DFT results

formula, space group, theory, hole effective mass (harmonic mean over directions) [m_e]
As1 Cs1 Mg4 P2, "P4/mmm, tetragonal", optB88-vdW, 0.646